First-principles data

the reaction RuF* → Ru* + F* on Ru(0001) precovered with 9.8 NH per nm², 1.02 nm² cell / harmonic transition-state theory on r2SCAN+rVV10//rev-vdW-DF2 (remark: the same calculation in rev-vdW-DF2 missed its lab check on clean surfaces' barriers; the barrier may be too high, as the path starts above the reactants' lowest state) / log10 of the forward rate constant in s⁻¹ (200 °C): -3.5 / log10 of the forward rate constant in s⁻¹ (300 °C): -0.7 / log10 of the forward rate constant in s⁻¹ (400 °C): 1.3
decomposition of surface-bound SiH₂Cl₂ to surface-bound SiH₂Cl and chlorine adatom on Mo(321) / harmonic transition-state theory on r2SCAN+rVV10//rev-vdW-DF2 (remark: the same calculation in rev-vdW-DF2 missed its lab check on barriers; it probably has a faster way to split; the saddle is mainly another motion than the bond's breaking; further bonds break past the saddle) / log10 of the forward rate constant in s⁻¹ (200 °C): 12.2 / log10 of the forward rate constant in s⁻¹ (300 °C): 12.3 / log10 of the forward rate constant in s⁻¹ (400 °C): 12.4 / log10 of the backward rate constant in s⁻¹ (300 °C, per site at unit coverages): -20.9 / log10 of the reaction probability per collision from the gas (300 °C): 0.0